DFT results

Calculations on tetragonal ordered Hf₂Al₀.₅Ga₀.₅ in I422 with RPBE (remark: doubtful: it includes the strain energy of another functional's geometry) yield an energy of mixing ΔE_mix (reference states: Hf₂Ga and Hf₂Al, both in space group I4/mcm) of -0.564 meV/atom.